DFT results

We ran PBEsol+D3 on beta-Li3Sb (+3.6% shear strain between [001] and [110]) and found that its orientationally averaged effective hole mass (harmonic average) is 0.268 m_0.

When vacancy-ordered double perovskite Rb2TiCl6 [Fm-3m] is calculated with TPSS (remark: doubtful), the orientationally averaged effective hole mass (harmonic average) is 1.637 m_0.

When GaAl2P2As [No. 156] (+3% biaxial strain in the (0001) plane, other dimensions held) is calculated with DFT-PBEsol, the orientationally averaged effective hole mass (harmonic average) is 0.242 m_0, the E_strain is 21.83 meV atom⁻¹ and the mean in-plane stress (negative in compression) is 5.239 GPa.

We ran vdW-DF-C09 on InBPSb [R3m] (+3% biaxial strain in the (0001) plane) and found that its orientationally averaged effective hole mass (harmonic average) is 0.113 m_0, its E_strain is 18.60 meV atom⁻¹ and its mean in-plane stress (negative in compression) is 4.285 GPa.